First-principles data

* hydroxylated α-cristobalite SiO₂(101) with 4.9 single silanols per nm², reaction O-SbCl2* + Se(SiMe3)2 → O-SbCl(Se(SiMe3))* + SiMe3Cl (ligand swap with a co-reactant; following O-H* + SbCl3 → O-SbCl2* + HCl; the grafted Sb is bonded to one O of the surface), 1.63 nm² cell: rev-vdW-DF2//r2SCAN+rVV10 (remark: not checked against measurements) ΔE_ads before reaction (negative if bound) -0.96 eV, overall reaction energy, from separated reactants to separated products -0.63 eV, reaction energy to the adsorbed product state, referenced to the separated reactants, before desorption -0.77 eV, desorption energy of the gaseous product 0.14 eV
* OH-functionalized Si(100)-(2×1) with one OH/H pair on each dimer, identically oriented throughout the row, reaction O-H* + Zr(NMe2)4 → O-Zr(NMe2)3* + HNMe2 (first ligand exchange), 1.18 nm² cell: HSE06-D3(BJ)//r2SCAN+rVV10 with a ωB97M-V cluster correction (remark: not checked against measurements) pre-reaction adsorption energy (negative = energetically favorable) -1.33 eV